Simulation summary

| Crystal | Symmetry | Functional | Remark | Theoretical energy band gap [eV] |
|---|---|---|---|---|
| GdS$_2$ | P2$_1$/c, No. 14 | hybrid DFT (HSE06) | - | 1.1 |
| Y$_2$MgIr$_3$Si$_4$ | P$\bar{4}$m2, No. 115 | DFT (r2SCAN) | - | 0.0 |
| SrIn$_4$Se$_7$ | Pmn2$_1$, No. 31 | r2SCAN+rVV10 | - | 1.7 |
| Cs$_2$HoLuS$_4$ | P$\bar{3}$m1, No. 164 | hybrid DFT (HSE06) | 4f levels left out | 3.0 |